{"formula": "ordered In0.5Al0.5P", "sg": "P-4m2, No. 115", "xc": "PBEsol", "hole mass (harmonic mean over directions) [m_e]": 0.246}